Crystal  Space group  Theory  Volume [Å³ per atom]
ordered Hf$_{0.25}$Zr$_{0.75}$O$_2$  C2/m  SevenNet-0 (machine-learned potential)  11